Simulation summary

At the scalar-relativistic PBE0 level, an isolated system of one neutral palladium atom and one neutral lead atom (lowest-energy state found, with respect to the isolated atoms) (remark: not checked against measurements; lacks spin-orbit coupling, which matters here) shows a pair interaction energy at an interatomic distance of 2 Å of 0.953 eV, a pair interaction energy at an interatomic distance of 2.2 Å of -1.372 eV and a pair interaction energy at an interatomic distance of 2.4 Å of -2.000 eV.
According to scalar-relativistic ωB97M-V, an isolated system of one neutral hydrogen atom and one neutral palladium atom (lowest-energy state found, with respect to the isolated atoms) (remark: not checked against measurements) has a pair interaction energy at an interatomic distance of 0.6 Å of 56.03 eV, a pair interaction energy at an interatomic distance of 0.7 Å of 30.45 eV, a pair interaction energy at an interatomic distance of 0.8 Å of 16.45 eV, a pair interaction energy at an interatomic distance of 0.9 Å of 8.449 eV, a pair interaction energy at an interatomic distance of 1 Å of 3.738 eV and a pair interaction energy at an interatomic distance of 1.1 Å of 0.943 eV.